Computed values

La2Au4AgIn (space group R-3m)
functional: PBE
remark: doubtful: it relaxed to a cell whose proportions differ from the given one's by over 8%
min. optical phonon freq. at Γ (imag. as negative): 35.69 cm-1

rhombohedral Hg2Cd3S2Se3 (space group No. 160)
functional: Stillinger-Weber (force field)
min. optical phonon freq. at Γ (imag. as negative): 35.35 cm-1

tetragonal GeO2, uniaxial ε_[001] = +2%, ε⊥ = 0
functional: LDA
min. optical phonon freq. at Γ (imag. as negative): 156.4 cm-1

trigonal GaAlCO (space group No. 156), ε_[0001] = +2.4%, uniaxial
functional: MACE-MPA-0 (machine-learned potential)
remark: doubtful: it relaxed to a cell whose proportions differ from the given one's by over 8%
min. optical phonon freq. at Γ (imag. as negative): 125.1 cm-1

hcp Rh (space group No. 194), uniaxial ε_[11-20] = +2.4%, ε⊥ = 0
functional: PBE
min. optical phonon freq. at Γ (imag. as negative): 142.9 cm-1

hexagonal NaLiSO4 (space group No. 173)
functional: PBE
min. optical phonon freq. at Γ (imag. as negative): -88.08 cm-1
average ε∞: 2.187
orientationally averaged refractive index in the long-wavelength limit: 1.479
ne − no: 0.001
measured: NaLiSO4 (trigonal 3m, P31c): refractive index 1.495 (along c)

trigonal Cd3S2Se (space group No. 156), (0001) in-plane biaxial strain of -1%
functional: PBE
min. optical phonon freq. at Γ (imag. as negative): 34.18 cm-1

cubic Ta2MoHg (space group No. 225), pressure: 12 GPa
functional: r2SCAN
min. optical phonon freq. at Γ (imag. as negative): 134.1 cm-1